GGA-PBEsol run on Fe2Ni5Pt (space group Cmmm), substitutional Ru on the Fe site, with 25% ruthenium finished: density of electronic states g(E) within roughly 0.4 eV on either side of the Fermi level = 1.101 states/eV per atom, spin polarization P close to the Fermi level = -43.63 %, total magnetization of the cell = 17.31 Bohr magnetons, maximum site-projected spin moment = 2.968 Bohr magnetons